According to PBEsol, Ni2GeSi (Pmc2_1, #26) (-2.4% uniaxial strain parallel to [100]) has an a-axis length of 3.338 Å, a b lattice parameter of 5.677 Å, a lattice parameter c of 5.252 Å, a volumetric mass density of 7.279 g cm⁻³, a nearest-neighbor distance averaged over all atoms of 2.291 Å and a shortest Si–neighbor distance in the first coordination shell of 2.267 Å.
At the r2SCAN level, PtPd2NiSi4 (Pm, #6) ((001) biaxial strain, ε = +1.5%) shows a density of electronic states g(E) within roughly 0.2 eV on either side of the Fermi level of 0.258 states/eV per atom.